Within r2SCAN+rVV10, K2LiRhCl6 (C2/m) is found to have an enthalpy of formation of -1.75 eV/atom. Na4Pt4CdSn (C2) was studied in r2SCAN meta-GGA, where its enthalpy of formation equals -0.34 eV/atom. Within r2SCAN meta-GGA, Ba3W2O9 (R-3c) is found to have a theoretical smallest direct gap of 3.98 eV. Within r2SCAN+U, Cs2FeO3 (C2/c) is found to have a largest atomic magnetic moment of 3.16 μ_B, a J_s of 0.00 T and a lowest energy among non-FM spin configurations, referenced to FM of -56.6 meV per magnetic atom.